DFT results

gaseous GaCl(NMe2)2, name: chlorobis(dimethylamido)gallium; ωB97M-V//ωB97X-D3(BJ); contribution of gallium 4p atomic orbitals to the molecular orbital holding the excess electron in the relaxed anion 35 %; contribution of gallium 4s atomic orbitals to the molecular orbital holding the excess electron in the relaxed anion 26 %; contribution of nitrogen 2p atomic orbitals to the molecular orbital holding the excess electron in the relaxed anion 17 %; contribution of chlorine 3p atomic orbitals to the molecular orbital holding the excess electron in the relaxed anion 8 %; portion of the geometry-optimised anion's extra-electron orbital falling outside the shells occupied in the free atoms 6 %; rms radius of the added electron's orbital at the anion equilibrium geometry 2.1 angstrom
gaseous GaHF2, name: difluorohydridogallium; ωB97M-V//ωB97X-D3(BJ); contribution of gallium 4p atomic orbitals to the molecular orbital holding the excess electron in the relaxed anion 42 %; contribution of gallium 4s atomic orbitals to the molecular orbital holding the excess electron in the relaxed anion 28 %; contribution of hydrogen 1s atomic orbitals to the molecular orbital holding the excess electron in the relaxed anion 11 %; contribution of fluorine 2p atomic orbitals to the molecular orbital holding the excess electron in the relaxed anion 11 %; portion of the geometry-optimised anion's extra-electron orbital falling outside the shells occupied in the free atoms 8 %; rms radius of the added electron's orbital at the anion equilibrium geometry 1.9 angstrom
gaseous Ga(allyl)Me2, name: (allyl)dimethylgallium; ωB97M-V//ωB97X-D3(BJ); contribution of gallium 4p atomic orbitals to the molecular orbital holding the excess electron in the relaxed anion 54 %; contribution of gallium 4s atomic orbitals to the molecular orbital holding the excess electron in the relaxed anion 14 %; contribution of carbon 2p atomic orbitals to the molecular orbital holding the excess electron in the relaxed anion 12 %; contribution of hydrogen 1s atomic orbitals to the molecular orbital holding the excess electron in the relaxed anion 6 %; portion of the geometry-optimised anion's extra-electron orbital falling outside the shells occupied in the free atoms 9 %; rms radius of the added electron's orbital at the anion equilibrium geometry 2.4 angstrom
gaseous GaH(OMe)2, name: hydridodimethoxogallium; ωB97M-V//ωB97X-D3(BJ); contribution of gallium 4p atomic orbitals to the molecular orbital holding the excess electron in the relaxed anion 46 %; contribution of gallium 4s atomic orbitals to the molecular orbital holding the excess electron in the relaxed anion 22 %; contribution of oxygen 2p atomic orbitals to the molecular orbital holding the excess electron in the relaxed anion 14 %; contribution of hydrogen 1s atomic orbitals to the molecular orbital holding the excess electron in the relaxed anion 9 %; portion of the geometry-optimised anion's extra-electron orbital falling outside the shells occupied in the free atoms 8 %; rms radius of the added electron's orbital at the anion equilibrium geometry 2.0 angstrom
gaseous GaCl(PH3), name: chloro(phosphine)gallium; ωB97M-V//ωB97X-D3(BJ); contribution of gallium 4p atomic orbitals to the molecular orbital holding the excess electron in the relaxed anion 89 %; rms radius of the added electron's orbital at the anion equilibrium geometry 2.6 angstrom
gaseous GaMe(AsH3), name: (arsine)(methyl)gallium; ωB97M-V//ωB97X-D3(BJ) (remark: more diffuse functions might bind the anion more; the ion is at best metastable); contribution of gallium 4p atomic orbitals to the molecular orbital holding the excess electron in the relaxed anion 73 %; contribution of hydrogen 1s atomic orbitals to the molecular orbital holding the excess electron in the relaxed anion 13 %; contribution of arsenic 4p atomic orbitals to the molecular orbital holding the excess electron in the relaxed anion 8 %; portion of the geometry-optimised anion's extra-electron orbital falling outside the shells occupied in the free atoms 6 %; rms radius of the added electron's orbital at the anion equilibrium geometry 2.7 angstrom
gaseous GaMePh, name: methyl(phenyl)gallium; ωB97M-V//ωB97X-D3(BJ); contribution of gallium 4p atomic orbitals to the molecular orbital holding the excess electron in the relaxed anion 38 %; contribution of gallium 4s atomic orbitals to the molecular orbital holding the excess electron in the relaxed anion 31 %; contribution of carbon 2p atomic orbitals to the molecular orbital holding the excess electron in the relaxed anion 16 %; contribution of carbon 2s atomic orbitals to the molecular orbital holding the excess electron in the relaxed anion 5 %; contribution of hydrogen 1s atomic orbitals to the molecular orbital holding the excess electron in the relaxed anion 4 %; portion of the geometry-optimised anion's extra-electron orbital falling outside the shells occupied in the free atoms 6 %
gaseous GaMe(Me-amd), name: (N,N'-dimethylacetamidinato)(methyl)gallium; ωB97M-V//ωB97X-D3(BJ); contribution of gallium 4p atomic orbitals to the molecular orbital holding the excess electron in the relaxed anion 36 %; contribution of gallium 4s atomic orbitals to the molecular orbital holding the excess electron in the relaxed anion 32 %; contribution of carbon 2p atomic orbitals to the molecular orbital holding the excess electron in the relaxed anion 17 %; portion of the geometry-optimised anion's extra-electron orbital falling outside the shells occupied in the free atoms 5 %; rms radius of the added electron's orbital at the anion equilibrium geometry 2.1 angstrom
gaseous GaH2(OiPr), name: dihydrido(isopropoxo)gallium; ωB97M-V//ωB97X-D3(BJ); contribution of gallium 4p atomic orbitals to the molecular orbital holding the excess electron in the relaxed anion 62 %; contribution of gallium 4s atomic orbitals to the molecular orbital holding the excess electron in the relaxed anion 15 %; contribution of hydrogen 1s atomic orbitals to the molecular orbital holding the excess electron in the relaxed anion 10 %; contribution of oxygen 2p atomic orbitals to the molecular orbital holding the excess electron in the relaxed anion 7 %; portion of the geometry-optimised anion's extra-electron orbital falling outside the shells occupied in the free atoms 5 %; rms radius of the added electron's orbital at the anion equilibrium geometry 2.1 angstrom
gaseous GaMe2(SMe), name: (methanethiolato)dimethylgallium; ωB97M-V//ωB97X-D3(BJ); contribution of gallium 4p atomic orbitals to the molecular orbital holding the excess electron in the relaxed anion 44 %; contribution of gallium 4s atomic orbitals to the molecular orbital holding the excess electron in the relaxed anion 19 %; contribution of sulfur 3p atomic orbitals to the molecular orbital holding the excess electron in the relaxed anion 9 %; contribution of carbon 2p atomic orbitals to the molecular orbital holding the excess electron in the relaxed anion 8 %; contribution of hydrogen 1s atomic orbitals to the molecular orbital holding the excess electron in the relaxed anion 6 %; portion of the geometry-optimised anion's extra-electron orbital falling outside the shells occupied in the free atoms 11 %
gaseous GaMe2(CF3), name: dimethyl(trifluoromethyl)gallium; ωB97M-V//ωB97X-D3(BJ); contribution of gallium 4p atomic orbitals to the molecular orbital holding the excess electron in the relaxed anion 54 %; contribution of gallium 4s atomic orbitals to the molecular orbital holding the excess electron in the relaxed anion 18 %; contribution of carbon 2p atomic orbitals to the molecular orbital holding the excess electron in the relaxed anion 9 %; contribution of hydrogen 1s atomic orbitals to the molecular orbital holding the excess electron in the relaxed anion 6 %; portion of the geometry-optimised anion's extra-electron orbital falling outside the shells occupied in the free atoms 9 %; rms radius of the added electron's orbital at the anion equilibrium geometry 2.1 angstrom
gaseous Ga(GeH3)Cl2, name: dichloro(germyl)gallium; ωB97M-V//ωB97X-D3(BJ); contribution of gallium 4p atomic orbitals to the molecular orbital holding the excess electron in the relaxed anion 32 %; contribution of gallium 4s atomic orbitals to the molecular orbital holding the excess electron in the relaxed anion 25 %; contribution of chlorine 3p atomic orbitals to the molecular orbital holding the excess electron in the relaxed anion 16 %; contribution of germanium 4p atomic orbitals to the molecular orbital holding the excess electron in the relaxed anion 9 %; contribution of hydrogen 1s atomic orbitals to the molecular orbital holding the excess electron in the relaxed anion 6 %; portion of the geometry-optimised anion's extra-electron orbital falling outside the shells occupied in the free atoms 9 %